Calculated properties

Calculations on orthorhombic ordered BaZn2Al0.5Ga0.5Sn [Amm2] with BEEF-vdW yield a V/N of 25.2 Å³ per atom.

Calculations on trigonal TaTiN2 [P321] with HSE yield a V/N of 10.8 Å³ per atom.

Calculations on trigonal ordered Hg0.125Zn0.875Se [P3m1] with Stillinger-Weber (force field) yield a V/N of 23.4 Å³ per atom.

With HSE, we obtain for TiNb3C2P2 [P3m1] a V/N of 13.1 Å³ per atom.

Calculations on cubic TiRuFeGe [F-43m] with revTPSS yield a V/N of 12.7 Å³ per atom.

With r²SCAN, we obtain for trigonal ordered In0.25Al0.75P0.75Sb0.25 [P3m1] a V/N of 23.9 Å³ per atom.

With rigid-ion Morse (force field), we obtain for tetragonal ordered ZrSi0.5Ge0.5O4 [I-4m2] a V/N of 11.4 Å³ per atom.

Calculations on IrAsTe [P213] with rev-vdW-DF2 yield a V/N of 20.4 Å³ per atom.